In2 P2 Sr1 [R3̄m] by PBEsol -> lowest optical phonon at the zone centre (negative if imaginary) 61.64 cm⁻¹
In4 Rh3 [R3̄m] by PET-OMAD-S (machine-learned potential) -> lowest optical phonon at the zone centre (negative if imaginary) 77.90 cm⁻¹
Nb2 Si10 Ta1 W2 [Fmmm] by PET-OMat-S (machine-learned potential) -> lowest optical phonon at the zone centre (negative if imaginary) 77.84 cm⁻¹
Ag8 Ge1 [I4/mmm] by PET-OMat-S (machine-learned potential) -> lowest optical phonon at the zone centre (negative if imaginary) 70.85 cm⁻¹
Ga1 Hf6 P2 [P6̄2m] by SevenNet-0 (machine-learned potential) -> lowest optical phonon at the zone centre (negative if imaginary) 62.48 cm⁻¹
V3Ru2Ga2 [R-3m] by PET-OMAD-S (machine-learned potential) -> lowest optical phonon at the zone centre (negative if imaginary) 129.9 cm⁻¹
Cu2 Ge1 S1 Se2 [Imm2] by PBEsol -> lowest optical phonon at the zone centre (negative if imaginary) 52.27 cm⁻¹
Ge1 S5 Sc6 [C2/m] by SevenNet-0 (machine-learned potential) -> lowest optical phonon at the zone centre (negative if imaginary) 94.79 cm⁻¹